DFT results

monoclinic HfO2 (P21/c), F on O's site next to N on O's site
functional: PBE0
binding energy (positive if they attract) (F_O(+1) + N_O(+4) → F_O–N_O(+5)): -0.73 eV
binding energy (positive if they attract) (F_O(+1) + N_O(+2) → F_O–N_O(+3)): -0.32 eV
binding energy (positive if they attract) (F_O(+1) + N_O(-1) → F_O–N_O(0)): 0.37 eV
binding energy (positive if they attract) (F_O(0) + N_O(-1) → F_O–N_O(-1)): 0.24 eV

CdZnSe2 (I-42d), (102) surface, ending in Se over Cd2Zn2Se2
functional: r²SCAN+rVV10
calculated gap at face: 1.36 eV

C10H10N2S6Zn (C2/c), O on N's site
functional: r²SCAN+rVV10 with HSE06 band edges
unpaired electrons (charge +1): 0.00
unpaired electrons (charge 0): 1
unpaired electrons (charge -1): 0.00

GeO2 (P42/mnm), Mg migration by the interstitial mechanism, rutile, charge +2
functional: HSE06
migration barrier (along [0 0 1]): 0.36 eV

Sr₈Mn₂FeN₈ (C2/m, No. 12), (100) face, Sr-terminated, with N and Sr beneath
functional: r2SCAN
work function: 2.5 eV

delafossite CuScO2 (R-3m), Sc vacancy
functional: r²SCAN with HSE06 band edges
remark: further charges may be stable
zero phonon line (electron capture at charge -2): 2.70 eV

alpha-aluminum oxide, C(Al)–V(Al) center
functional: r2SCAN
remark: the host may rearrange around C_Al–v_Al(-7); C_Al–v_Al(-7) may not be converged
metastable transition level above valence band (-6/-7): 6.16 eV

K₂SrCr₂O₈ (R3̄m, No. 166), (0001) face, K-terminated, with 3 O beneath
functional: r2SCAN
outer atoms move out from slab middle (K): -0.12 Å